Computed values

With rev-vdW-DF2, we obtain for Nb(CH2)(CH3)2Cl2 adsorbed on Si-terminated NbSi2(10-12) (remark: a bond is so stretched that an adsorbate may be little more than its pieces; some starts fell apart, so it may be short-lived) a shortest bond from adsorbate Nb to surface Si of 2.67 Å, a shortest bond from adsorbate Nb to surface Nb of 3.18 Å, a shortest bond from adsorbate C to surface Si of 1.93 Å, a shortest bond from adsorbate C to surface Nb of 2.46 Å, a shortest bond from adsorbate H to surface Nb of 2.02 Å and a shortest bond from adsorbate Cl to surface Nb of 2.55 Å.